{"compound": "Ir3PbBi2", "space_group": "P6/mmm", "method": "r²SCAN", "incompressibility [GPa]": 129}
{"compound": "ScCu2C2", "space_group": "P-3m1", "method": "r²SCAN", "incompressibility [GPa]": 186}
{"compound": "Ni2MnIn", "space_group": "I4/mmm", "method": "r²SCAN", "incompressibility [GPa]": 141}
{"compound": "YReSi", "space_group": "P-62m", "method": "r²SCAN", "incompressibility [GPa]": 141}
{"compound": "GdYB4C4", "space_group": "I422", "method": "r²SCAN", "incompressibility [GPa]": 182}
{"compound": "Li2FeN2", "space_group": "Ibam", "method": "r²SCAN+rVV10", "incompressibility [GPa]": 87}
{"compound": "Ni6BeSi2", "space_group": "P-62m", "system": "spin polarization neglected", "method": "r²SCAN", "incompressibility [GPa]": 220}
{"compound": "Hf2Cr3Re", "space_group": "P6_3/mmc", "method": "r²SCAN", "incompressibility [GPa]": 161}